Simulation summary

[DD-PBE0 on HSE06 geometries] 4H-silicon carbide (space group No. 186), silicon vacancy complexed with a chlorine-on-carbon substitution (V_{Si}–Cl_{C}), 4H polytype, charge 0, spin 1/2, on the hexagonal site of C and the quasi-cubic site of Si, about C1 symmetry, nucleus: Si with 4 C at 1.83 to 1.90 Å, 1.83 Å from the atom with the most spin (remark: the isotropic part lacks core polarization): isotropic HFCC of ²⁹Si = 29.1 MHz, anisotropic HF interaction constant b for ²⁹Si (defined by A∥ = a + 2b) = 0.80 MHz